monoclinic CdBiS2Br (C2/m, #12) by rMS-RPBEl => formation energy -0.46 eV atom⁻¹
CdY2Ag (P4/mmm) by PET-MAD-S 1.6 (machine-learned potential) => formation energy -0.37 eV atom⁻¹
tetragonal Ca4AsPO (I4mm, #107) by MS2 (remark: doubtful: it includes the strain energy of another functional's geometry) => formation energy -1.78 eV atom⁻¹
rhombohedral Pt3SeS5 (R3, #146) by HSE06+D3(BJ) (remark: doubtful: it relaxed to a cell whose proportions differ from the given one's by over 8%) => formation energy -0.53 eV atom⁻¹
monoclinic InGa2BSb4 (Pm, #6) by DFT (PBEsol) => formation energy 0.16 eV atom⁻¹
tetragonal WPdSi2 (P4/mmm, #123) by PET-OMAD-S (machine-learned potential) => formation energy -0.26 eV atom⁻¹
Mg2NiPd3Al2 (I4mm) by PET-OMat-S (machine-learned potential) => formation energy -0.72 eV atom⁻¹
tetragonal germanium disulfide (P42/nmc, #137) by rev-vdW-DF2 => formation energy -0.39 eV atom⁻¹; vs observed: GeS2 (phase not stated): formation enthalpy -125.4 kJ/mol (298 K)
NbZr2CN2 (I4mm) by r²SCAN+SOC => formation energy -1.42 eV atom⁻¹
tetragonal NaBaAgSnSe4 (I-4, #82) by SevenNet-0 (machine-learned potential) => formation energy -0.96 eV atom⁻¹
tetragonal CdIn2SiAs4 (I-42m, #121) by optB88-vdW (remark: doubtful: it includes the strain energy of another functional's geometry) => formation energy -0.14 eV atom⁻¹
monoclinic In3GaN2As2 (Cm, #8) by r2SCAN meta-GGA => formation energy -0.15 eV atom⁻¹